Calculations on interstitial tungsten in Pb2ZrTiO6 (R3m, rhombohedral) with r²SCAN yield a shortest W–O bond length, q = +6 of 1.86 Å, a shortest W–O bond length, q = +2 of 2.05 Å, a shortest W–O bond length, q = +1 of 2.12 Å, a shortest W–O bond length, q = 0 of 2.11 Å, a shortest W–O bond length, q = -1 of 2.14 Å and a shortest W–O bond length, q = -2 of 2.17 Å. Calculations on interstitial W in HfZrO4 (P-1) (an ordered alloy) with HSE yield a shortest W–O bond length, q = 0 of 2.10 Å. Calculations on interstitial tungsten in tetragonal PbTiO3 (P4mm, tetragonal) with DD-RSH-CAM (remark: the guest may have taken a host atom's site; this charge state isn't settled) yield a shortest W–O bond length, q = +6 of 1.74 Å, a shortest W–O bond length, q = +5 of 1.74 Å and a shortest W–O bond length, q = +3 of 1.72 Å. With HSE, we obtain for interstitial tungsten in alpha-quartz GeO2 (P3121, trigonal) (remark: this charge state isn't settled) a shortest W–O bond length, q = +4 of 1.70 Å, a shortest W–O bond length, q = +3 of 1.79 Å and a shortest W–O bond length, q = +2 of 1.75 Å.